According to PBEsol, HfSnO4 [Cmmm] (at 2.5 GPa) has a lowest optical phonon at the zone centre (negative if imaginary) of 104.7 cm⁻¹, a mean lattice thermal conductivity at 300 K of 30.13 W/(m K) and a mean lattice thermal conductivity at 300 K with a single isotope of each element of 30.66 W/(m K).

At the AM05 level, Zr$_{4}$SnC$_{2}$As [P$\bar{6}$m2] (remark: doubtful: the average over energy may be far from the value at the Fermi level itself, and can even change the other way) shows a density of states within about 0.2 eV of the Fermi level of 0.292 states/eV per atom.

According to r2SCAN, V5Ge [Cmmm] (on the lattice of V5Sn) (remark: without LO-TO splitting) has a top optical phonon of 279 cm-1.

At the HLE17 level, GaAl$_{2}$As$_{2}$Bi [I$\bar{4}$m2] shows a theoretical smallest direct gap of 0.376 eV.